Calculated properties

DFT (r2SCAN) run on Zr2SbO3 in #129 finished: shear modulus = 80 GPa, elastic modulus = 207 GPa
HSEsol run on AgAl23Sn12Te12 in #1 finished: net magnetization = 0.0 μB/atom
DFT (r2SCAN) run on Sc7Pd40BeSn8 in #139 finished: atomic volume = 17 A^3/atom
DFT (r2SCAN) run on Eu3GaO(010) slab in #74 finished: work function Φ = 2.8 eV